First-principles data

Formula & Case & Method & Remark & Result \\
\hline
Si(111), each top Si atom capped by one H, after adsorption of 5.2 H nm⁻² & reaction 1/2 H2(g) → H(surface), 1.15 nm² cell & HSE06//r²SCAN+rVV10 & r2SCAN+rVV10 missed its lab check on metals; a rebuilt layer, which a real surface needn't reach & mean ΔE$_{rxn}$ from zero up to this coverage 0.10 eV; coverage-averaged reaction energy, 3.5 nm⁻² → this coverage -0.24 eV \\
amorphous oxide with a metal composition of In:Ga:Zn = 5:1:6 & Zn atom (neighbours O at 1.93, 1.96, 2.02 and 2.07 Å; nearest metal In at 2.86 Å; 4.72 Å from the defect) at an O vacancy holding one H (charge 0; as H on metal; the missing O was bonded to 2 In and 2 Zn; nearest metals In at 1.8 Å, In at 2.0 Å, In at 2.5 Å, Zn at 2.5 Å and Zn at 2.8 Å) & HSE06 on r²SCAN geometries & a learned potential made the glass; it may ionize in a larger cell; this form is never the stable one in HSE06 & s contribution to the local spin moment in the PAW sphere 0.003 electrons; atomic p spin population (PAW sphere) 0.002 electrons; d spin density integrated over the atom's PAW sphere 0.001 electrons \\
calcium- and zirconium-codoped wurtzite Al$_{0.75}$Sc$_{0.25}$N, with 2.08% and 2.08% of cation sites occupied, respectively & stress-free, one quasi-random Al34Sc12ZrCaN48 cell, lowest unconstrained path found for polarization reversal in 48 formula units & DFT-PBEsol & not checked against measurements & ferroelectric switching energy barrier 68.5 meV per formula unit \\
SiO2 on Si(001) under 1.5% biaxial compression & Si dangling bond (backed by three Si, a centre of the Pb family) near the interface, 0.9 Å into the Si from interface 1 & hybrid DFT (HSE06) & one site in one model; this method failed its lab check & Fermi energy relative to the Si VBM at which charge states 0 and -1 are equally stable 0.72 eV; distance of the (0/-1) trap level below E$_{C}$ of Si 0.23 eV; E$_{t}$ − E$_{v}$ (0/-1), a-SiO$_{2}$ 4.26 eV; conduction band minimum of amorphous SiO$_{2}$ minus the (0/-1) charge transition level 3.21 eV \\